compound, symmetry, system, functional, remark, result
zinc-blende GaP, F-43m, "Sn on P's site, charge +1, spin 1, about C3v symmetry", HSE06 hybrid DFT, the ground state is unsure, net spin magnetization summed over all Ga sites 0.61 electrons; net spin magnetization summed over all P sites 0.83 electrons; net spin magnetization summed over all Sn sites 0.56 electrons
GaN (gallium nitride), -, "zinc-indium pair (Zn_{Ga}–In_{Ga}), charge 0, spin 1/2, about Cs symmetry", HSE06 hybrid DFT, -, net spin magnetization summed over all Ga sites -0.04 electrons; net spin magnetization summed over all In sites 0.00 electrons; net spin magnetization summed over all N sites 0.99 electrons; net spin magnetization summed over all Zn sites 0.04 electrons